DFT results

Bi2 Ir1 O6 (Pc, #7); HSE; maximum hole effective mass over all directions: 3.4 m0; DOS effective mass m*_DOS (holes): 2.3 m0; NV (300 K): 8.5e+19 per cm³
BiAuSnTe3 (P21/m); r2SCAN shifted to the HSE06 gap+SOC; static refractive index n(0): 5.27; ε∞: 27.8; refractive index n (λ = 589 nm): 4.47; long-wavelength refractive-index anisotropy: 1.320; birefringence at 589 nm: 1.248; photon energy hν at the 1 per micron onset of direct absorption: 0.87 eV
Cl2 Cu5 P1 Se4 (Amm2, #38); HSE; theoretical minimum direct band gap: 1.87 eV; theoretical band gap with SOC: 1.84 eV
Ag5 Cl8 I1 (I-4m2, #119); r2SCAN+rVV10; energy above the hull (EAH): 86 meV per atom; cohesion energy: 2.50 eV per atom; volumetric mass density: 4.42 g/cm3; formation energy with SOC: -0.509 eV per atom